Q: What does r2SCAN+rVV10 give for C<sub>8</sub>H<sub>9</sub>NO<sub>3</sub> (space group P-1, No. 2)?
A: The shortest H–N distance is 1.02 Å, the shortest C–H distance is 1.08 Å, the shortest C–O distance is 1.22 Å and the smallest carbon–carbon separation d<sub>min</sub> is 1.35 Å.

Q: What does DFT (r2SCAN) give for BaCu<sub>2</sub>Sb<sub>2</sub> (space group I4/mmm, No. 139)?
A: The Ba-5d N(E<sub>F</sub>) per eV per Ba atom is 0.14, the Cu-3d N(E<sub>F</sub>) per eV per Cu atom is 0.11, the Sb-5s N(E<sub>F</sub>) per eV per Sb atom is 0.023 and the Sb-5p N(E<sub>F</sub>) per eV per Sb atom is 0.34.

Q: What does DFT (r2SCAN) give for ScPdAu<sub>6</sub> (space group C2/m, No. 12)?
A: The interband contribution to ε<sub>2</sub> at 0.5 eV is 84, the interband contribution to ε<sub>2</sub> at 0.75 eV is 51, the interband contribution to ε<sub>2</sub> at 1 eV is 31, the interband contribution to ε<sub>2</sub> at 1.25 eV is 19, the interband contribution to ε<sub>2</sub> at 1.5 eV is 19 and the interband contribution to ε<sub>2</sub> at 2 eV is 15.

Q: What does DFT (r2SCAN) give for Sr₂DyCu₂GaO₇ (space group No. 46) (remark: 4f levels left out)?
A: The energy above the convex hull is 0.0 meV/atom, the calculated density is 6.41 g/cm3 and the net magnetic moment excluding 4f moments is 0.00 μB per formula unit.

Task: estimate the r2SCAN shifted to the HSE06 gap result for Na<sub>2</sub>AcPuO<sub>6</sub> (space group P2<sub>1</sub>/c, No. 14).
Answer: direct absorption edge (α = 1 μm⁻¹) 3.39 eV, calculated absorption onset energy minus bandgap 0.08 eV, direct absorption edge (α = 10 μm⁻¹) 3.48 eV, direct-transition absorption coefficient α(589 nm) 0.00 per μm and theoretical maximum power conversion efficiency of a 0.5 μm thick solar cell from direct absorption 1.7 %

Q: What does r2SCAN+U give for NiV<sub>3</sub>(PO<sub>4</sub>)<sub>6</sub> (space group P1, No. 1)?
A: The calculated direct band gap is 0.47 eV.

Q: What does DFT (r2SCAN) give for Ca4In3Si (space group Pmm2)?
A: The unscreened Drude plasma energy is 3.47 eV, the minimum Drude plasma frequency over polarization directions is 1.31 eV, the lowest bulk plasmon energy is 11.43 eV, the solar absorptance of an opaque sample is 48 %, the visible light transmission (VLT) through a 10 nm film is 29 % and the spectral extent of optical hyperbolicity is 0.74 eV.

Q: What does r2SCAN+rVV10 give for Ba<sub>3</sub>SrCa<sub>2</sub>S<sub>6</sub> (space group C2/m, No. 12)?
A: The m<sub>h</sub>* (⊥ ab plane) is 0.91 m₀, the hole effective mass along the a axis is 1.0 m₀ and the effective mass of holes in the b direction is 1.0 m₀.